With RPBE//rev-vdW-DF2, we obtain for BH2 adsorbed on O-precovered Ru(0001) with 11.8 O atoms per nm² (slab area 1.02 × 10⁻¹⁴ cm² per cell) (remark: the same calculation in rev-vdW-DF2 missed its lab check on clean surfaces) a formation energy (against BH3(g) and H2(g)) of -0.82 eV and a change in adsorption energy from the clean surface (positive if weaker) of 0.96 eV.

With DFT-r2SCAN, we obtain for an O vacancy near the interface of nitrided SiO2 on 4H-SiC(11-20) (2.6 Å into the amorphous SiO2 from interface 1, at a site bonded to 2 Si, Fermi level at the VBM of 4H-SiC, against O2 molecules) (remark: one site in one model; a charge may be bound only by the small cell; not checked against measurements) a formation energy (charge +1) of 7.08 eV.

With DFT-HSE06, we obtain for the O interstitial near the amorphous Al2O3/bixbyite In2O3(001) interface (2.7 Å into the amorphous Al2O3 from interface 2, bonded to 1 Al + 1 In + 1 O at charge +2, bonded to 2 Al + 2 In at charge -2, Fermi level at the VBM of bixbyite In2O3, against O2 molecules) (remark: one site in one model; not checked against measurements) a formation energy (charge 0) of 0.83 eV.

With HISS, we obtain for interstitial H near the Si2N2O/Si(001) interface (a-Si2N2O at 0.1 Å from interface 2, q = +1 with 1 bonded N, q = -1 with 1 bonded Si, Fermi level at E_V(Si), against gas-phase H2 molecules) (remark: one site in one model; its depth differs with its charge; not checked against measurements) a formation energy (charge +1) of -0.54 eV and a formation energy (charge -1) of 1.94 eV.

With DFT-r2SCAN, we obtain for V_N near the interface of coherently strained Al0.5Ga0.5N on GaN(0001) (0.9 Å into the GaN from interface 2, the N face, (000-1), of GaN against Al0.5Ga0.5N, at a site bonded to 1 Al + 3 Ga, Fermi level at the VBM of GaN, against N2 molecules) (remark: one site in one model; not checked against measurements) a formation energy (charge +3) of 2.23 eV, a formation energy (charge +2) of 2.28 eV, a formation energy (charge +1) of 2.20 eV, a formation energy (charge 0) of 4.74 eV and a formation energy (charge -1) of 7.53 eV.

With DFT-r2SCAN, we obtain for O-vacancy defect near the interface between Al2O3 and Al0.25Ga0.75N(0001) (a-Al2O3/Al0.25Ga0.75N(0001) Ga-face, interface 1, 3.1 Å into the a-Al2O3, site bonded to 3 Al, E_F = E_VBM(Al0.25Ga0.75N), O2 molecule reference) (remark: one site in one model; not checked against measurements) a formation energy (charge +1) of 4.60 eV and a formation energy (charge 0) of 6.73 eV.

With DFT-HSE06, we obtain for interstitial O near the interface of amorphous Al2O3 on amorphous In3GaZn2O8 (1.5 Å into the amorphous Al2O3 from interface 2, bonded to 2 O at charge +2, bonded to 2 Al + 1 Ga at charge -2, Fermi level at the VBM of amorphous In3GaZn2O8, against O2 molecules) (remark: one site in one model; the defect moves or rebonds away from this site; its depth differs with its charge; not checked against measurements) a formation energy (charge -2) of 3.63 eV.

With optB88-vdW//rev-vdW-DF2, we obtain for the OH/RhAl(110) adsorption system (Al/Rh-terminated, 3.0 AlCl/nm² preadsorbed) (slab area 1.01 × 10⁻¹⁴ cm² per cell) (remark: the same calculation in rev-vdW-DF2 missed its lab check on clean surfaces; the search may have missed a lower arrangement of the layer) a formation energy (against H2O(g) and H2(g)) of -0.72 eV and a change in adsorption energy from the clean surface (positive if weaker) of 0.04 eV.